Calculated properties

- TaNbPdS₆ in Cm: r2SCAN+D3(BJ) Ta–neighbour distance averaged over the 7 closest atoms 2.499 Å, Nb–neighbour distance averaged over the 7 closest atoms 2.506 Å
- AsS₂ in C2: r2SCAN+D3(BJ) volume 23.5 Å³ per atom
- Fe4Co3 in I4/mmm, (001) surface, 9.8 Å film: DFT-r2SCAN magnetization M 2.58 μB/atom
- Cd₅Hg₃Te₈ in P4̄, In_Cd defect (site 2 of 4), 1 in 10: DFT-r2SCAN a 6.592 Å, cell parameter along the c axis 13.19 Å, average nearest-neighbor distance at the 4-coordinate dopant site 2.894 Å, per-atom volume change ΔV/V0 1.303 %
- WPt₂Ge₃ in Pmc2₁: DFT-PBEsol (remark: without LO-TO splitting) ω_max(Γ) 267 cm^-1
- Ca₃MgTi₄O₁₂ in Pm: DFT-HSE06 (remark: doubtful: the cell and its end members may not have kept one structure) mixing enthalpy with respect to Pnma CaTiO₃ and Pnma MgTiO₃ 16.63 meV per atom
- Ba₃Nb₄O₁₂ in Im3̄m, neutral Hᵢ defect, 38-atom cell: r2SCAN+SOC (remark: doubtful: the k-mesh, or the interpolation on it, may be too coarse) density of states N(E) averaged over approximately EF ± 0.4 eV 0.206 states/eV per atom
- Sr₆AgIn in C2/m, neutral V_Ag defect, 32-atom cell: DFT-HSE06 density of states N(E) averaged over approximately EF ± 0.4 eV 0.821 states/eV per atom
- ZnMn₂Te₄ in I4₁/amd, Al_Zn defect, 1 in 4: PBEsol+DMFT long-time d-shell moment in the paramagnet (maximum over sites) 3.968 μB, highest instantaneous on-site magnetic moment of the d electrons 4.067 μB
- Heusler NbCo₂Ga, (110) facet, 6.2 Å film: DFT-HSE06 (remark: doubtful: it includes the strain energy of another functional's geometry) specific surface energy 2.55 J/m^2
- Ta2Ru in P4/mmm: MACE-MPA-0 (machine-learned potential) heat of formation -0.29 eV per atom
- LiMnSb in P4/nmm, neutral Sb vacancy, 24-atom cell: DFT-PBEsol (remark: doubtful) net magnetic moment of the simulation cell (spin only) 0.332 μB, maximum local spin moment 3.820 μB
- AgBrCl, neutral Ag vacancy in a sheet, 36-atom cell: DFT-PBEsol (remark: doubtful) workfunction 6.23 eV
- V2Ir9Ni in P4/mmm, neutral Ni vacancy, 48-atom cell: DFT-PBEsol density of states N(E) averaged over approximately EF ± 0.4 eV 0.883 states/eV per atom
- Hf3Ti3CuTe2 in P-62m: DFT-HSE06 theoretical band gap Eg 0.00 eV
- Mg2Y3Sc in P4/mmm, (101) surface, 13.9 Å film: v2-sregTM density of states N(E) averaged over approximately EF ± 0.2 eV 1.545 states/eV per atom
- Cu2CrGaO4 in C2/m, Ni substituting for Cu, 1 in 8: PBEsol+DMFT long-time d-shell moment in the paramagnet (maximum over sites) 2.918 μB, highest instantaneous on-site magnetic moment of the d electrons 3.062 μB
- Pb₂CdSe₂Te in Immm, neutral Te_Se defect, 30-atom cell, from the pure elements: DFT-HSE06 (remark: doubtful: it includes the strain energy of another functional's geometry) E_form 0.33 eV
- RhNi4 in I4/mmm: optPBE-vdW (remark: doubtful: it includes the strain energy of another functional's geometry) heat of formation 0.06 eV per atom
- K₃Na₃Cd₃SnPb₂S₁₂ in C2: DFT-r2SCAN density 3.660 g/cm3, mean NN distance 2.605 Å, a 22.29 Å, unit cell dimension b 8.761 Å, cell parameter along the c axis 7.056 Å, conventional-cell β 108.4 °
- Sc₆SiS₅ in C2/m, (010) facet, 11.0 Å film: DFT-r2SCAN mean NN distance 2.571 Å, film thickness (nucleus to nucleus) 9.431 Å, minimum nearest-neighbour distance 2.488 Å
- Ni₅Cu₂Au₂ in Immm: WC (remark: doubtful: it includes the strain energy of another functional's geometry) heat of formation 0.10 eV per atom
- Mo3Al2C in P4132: rev-vdW-DF2 (remark: doubtful: it includes the strain energy of another functional's geometry) heat of formation -0.20 eV per atom
- NbMoCo₄ in P3̄m1, (101̄0) facet, 8.1 Å film: DFT-r2SCAN (remark: doubtful) magnetization M 1.00 μB/atom